Simulation summary

## Hf2(CN2)N2 (P-3m1, no. 164)
hybrid DFT (HSE06) results
calculated band gap: 3.57 eV

## GaGe2As (Pmn21, no. 31)
DFT (r2SCAN) results
calculated band gap: 0.58 eV